Crystal, Functional, Remark, Electron injection barrier [eV], Hole injection barrier [eV]
Fm-3m Co2MnSi(111) on Fd-3m C(111), r2SCAN+rVV10 with HSE06 band edges, this method failed a lab check: a barrier's change between two metals on one substrate, 4.01, 1.29